{"compound": "WSeTe", "space_group": "P-3m1", "system": "sheet, 1 layer", "method": "r²SCAN+D3(BJ)", "average nearest-neighbor distance ⟨dNN⟩ [Å]": 2.603, "thickness d from the bottommost to the topmost atom [Å]": 3.470, "cell length a [Å]": 3.419}
{"compound": "InGaPSb", "space_group": "R3m", "system": "(11-20) surface, 4.3 Å film", "method": "PBE", "average nearest-neighbor distance ⟨dNN⟩ [Å]": 2.477, "film thickness (nucleus to nucleus) [Å]": 3.239, "smallest interatomic separation [Å]": 2.322}
{"compound": "rubidium germanium trichloride (RbGeCl3)", "space_group": "#11", "system": "(100) surface, film thickness 10.9 Å", "method": "PBEsol", "average nearest-neighbor distance ⟨dNN⟩ [Å]": 2.516, "film thickness (nucleus to nucleus) [Å]": 9.122, "smallest interatomic separation [Å]": 2.308}
{"compound": "CGeSi6", "space_group": "P3m1", "system": "(11-20) surface, 3.7 Å film", "method": "PBE", "average nearest-neighbor distance ⟨dNN⟩ [Å]": 2.129, "film thickness (nucleus to nucleus) [Å]": 2.521, "smallest interatomic separation [Å]": 1.823}
{"compound": "TiO2", "space_group": "P3121", "system": "(10-11) surface, 3.9 Å film", "method": "PBEsol", "average nearest-neighbor distance ⟨dNN⟩ [Å]": 1.864, "film thickness (nucleus to nucleus) [Å]": 2.001, "smallest interatomic separation [Å]": 1.860}
{"compound": "MoReS2Te2(110) surface", "space_group": "#44", "system": "film thickness 5.0 Å", "method": "PBEsol", "average nearest-neighbor distance ⟨dNN⟩ [Å]": 2.452, "film thickness (nucleus to nucleus) [Å]": 3.722, "smallest interatomic separation [Å]": 2.297}
{"compound": "TaTiSi2(100) surface", "space_group": "#65", "system": "film thickness 5.4 Å", "method": "PBE", "average nearest-neighbor distance ⟨dNN⟩ [Å]": 2.598, "film thickness (nucleus to nucleus) [Å]": 3.708, "smallest interatomic separation [Å]": 2.539}
{"compound": "rhombohedral elemental antimony(0001) surface", "space_group": "#166", "system": "film thickness 3.7 Å", "method": "PBEsol", "average nearest-neighbor distance ⟨dNN⟩ [Å]": 2.926, "film thickness (nucleus to nucleus) [Å]": 1.538, "smallest interatomic separation [Å]": 2.926}